First-principles data

r²SCAN+rVV10 predicts that a surface Si atom (bonded to 2 Si and 3 Ti, and to N of the adsorbate; 0.1 Å below the adsorbate-free surface's top heavy atom; one of 2 alike) beside adsorbed atomic N on clean (001) face of TiSi2 in the C54 structure (adsorption density 0.64 nm⁻²) (remark: the thin slab distorts; the surface is metastable, as it has a lower form) has a min. Si-Si bond distance of 2.44 Å, a largest bonded Si–Si distance of 2.48 Å, a minimum Si–Ti bond length of 2.55 Å, a d_max(Si–Ti) of 2.69 Å and a surface–adsorbate Si–N bond length of 1.75 Å.
r²SCAN+rVV10 predicts that a surface Si atom (bonded to 3 Si, and to F of the adsorbate; 0.4 Å below the adsorbate-free surface's top heavy atom) beside intact adsorbed TaF5 on Si(100)-p(2×2) (clean, buckled dimers) (adsorption density 0.85 nm⁻²) (remark: partly dissociated, with a bond stretched by over 18%) has a min. Si-Si bond distance of 2.35 Å, a largest bonded Si–Si distance of 2.37 Å and a surface–adsorbate Si–F bond length of 1.71 Å.